DFT results

Calculations on the clean NiAl(110) surface with an adsorbed Nb_4 cluster (most stable flat-lying geometry) with r2SCAN+rVV10 yield a minimum Nb–Nb distance within the cluster of 2.45 angstrom, a distance to the nearest surface Ni atom of 2.44 angstrom, a cluster charge by Bader (QTAIM) partitioning of 0.28 e, a m<sub>s</sub> of the cluster (Hirshfeld, net) of 0.0 μ_B and an adhesion energy relative to the free cluster frozen in its supported geometry (positive = bound) of 10.78 eV.
Calculations on 5-atom Nb nucleus on an Ag(111) substrate (lowest-energy 3D or upright configuration) with r2SCAN+rVV10 yield a minimum Nb–Nb distance within the cluster of 2.51 angstrom, a distance to the nearest surface Ag atom of 2.84 angstrom, a cluster charge by Bader (QTAIM) partitioning of 1.41 e, a m<sub>s</sub> of the cluster (Hirshfeld, net) of 0.1 μ_B and an adhesion energy relative to the free cluster frozen in its supported geometry (positive = bound) of 7.40 eV.
With r2SCAN+rVV10, we obtain for 5-atom Nb nucleus on a Ta(110) substrate (most stable flat-lying geometry) a minimum Nb–Nb distance within the cluster of 2.64 angstrom, a distance to the nearest surface Ta atom of 2.59 angstrom, a cluster charge by Bader (QTAIM) partitioning of -0.35 e, a m<sub>s</sub> of the cluster (Hirshfeld, net) of 0.0 μ_B and an adhesion energy relative to the free cluster frozen in its supported geometry (positive = bound) of 20.32 eV.
Calculations on the clean GaAs(110) surface with an adsorbed Nb_3 cluster (lowest-energy 3D or upright configuration) with r2SCAN+rVV10 (remark: the heaped form may be barely stable, or a saddle) yield a minimum Nb–Nb distance within the cluster of 2.41 angstrom, a distance to the nearest surface As atom of 2.55 angstrom, a cluster charge by Bader (QTAIM) partitioning of 1.75 e, a m<sub>s</sub> of the cluster (Hirshfeld, net) of 0.9 μ_B and an adhesion energy relative to the free cluster frozen in its supported geometry (positive = bound) of 7.09 eV.
With r2SCAN+rVV10, we obtain for a 3-atom Nb nanocluster on a single-layer 1T-HfS<sub>2</sub> nanosheet (lowest-energy 3D or upright configuration) (remark: the program warned about an electronic state) a minimum Nb–Nb distance within the cluster of 2.50 angstrom, a distance to the nearest surface S atom of 2.37 angstrom, a cluster charge by Bader (QTAIM) partitioning of 1.80 e, a m<sub>s</sub> of the cluster (Hirshfeld, net) of 2.1 μ_B and an adhesion energy relative to the free cluster frozen in its supported geometry (positive = bound) of 6.88 eV.
With r2SCAN+rVV10, we obtain for a 4-atom Nb cluster on β-Si3N4(10-10) with 4.5 NH2 and 4.5 NH per nm² (lowest heaped or upright form) a minimum Nb–Nb distance within the cluster of 2.52 angstrom, a distance to the nearest surface H atom of 2.14 angstrom, a cluster charge by Bader (QTAIM) partitioning of 0.45 e, a m<sub>s</sub> of the cluster (Hirshfeld, net) of 0.1 μ_B and an adhesion energy relative to the free cluster frozen in its supported geometry (positive = bound) of 3.34 eV.